Calculated properties

formula  method  remark  dissociation energy (T = 0 K) [eV]
neutral loss of Br from rearranged gaseous NbBr<sub>5</sub>⁺ yielding the fragment ion NbBr<sub>4</sub>⁺  ωB97M-V//ωB97X-D3(BJ)  not checked against measurements  0.35
gas-phase dissociation BMe2(SMe)⁺ → BMe(SMe)⁺ + CH3  ωB97M-V//ωB97X-D3(BJ)  not checked against measurements  1.67